A H interstitial (H_i) in Ga3Pt4Ge4 (P63mc, #186) was studied in LDA, where its interstitial hydrogen binding energy equals -0.43 eV, its excess volume of the cell with one added H atom over the pristine cell equals 8.0 Å3 and its net spin moment change of the simulation cell after inserting one hydrogen atom equals 0.00 μB. Within r2SCAN, a H interstitial (H_i) in OsRu3Si4 (Im-3m, #229) is found to have an interstitial hydrogen binding energy of -1.90 eV, an excess volume of the cell with one added H atom over the pristine cell of 3.9 Å3 and a net spin moment change of the simulation cell after inserting one hydrogen atom of 0.00 μB.